First-principles data

crystal & space group & case & method & work function φ [eV] \\
\hline
B2 IrAl & Pm-3m & (211) surface & r²SCAN & 4.87 \\
Ni3Sn7 & Im-3m & (100) surface, no spin & r²SCAN & 4.24 \\
monoclinic Co2Fe8Ga(10-1) surface & C2/m & - & r²SCAN & 4.51 \\
tetragonal BNi2(112) surface & I4/mcm & nonmagnetic calculation & r²SCAN & 4.88 \\
orthorhombic Ba2Pd2Sn(100) surface & Fdd2 & - & r²SCAN & 2.75 \\
monoclinic C3NbTi5(010) surface & C2/m & - & r2SCAN+rVV10 & 3.55 \\
tetragonal Co4Ru3(103) surface & I4/mmm & - & r²SCAN & 4.65 \\
cubic FeZn7(110) surface & Fm-3m & - & r²SCAN & 4.29 \\
trigonal BaSi2(11-20) surface & P-3m1 & - & r²SCAN & 2.92 \\
Nb5Ga3 & I4/mcm & (411) surface & r²SCAN & 4.15 \\
tetragonal OSc3Sn(100) surface & P4/mbm & - & r²SCAN & 2.68 \\
TiNi6Ga & P4/mmm & (113) surface & r²SCAN & 4.69 \\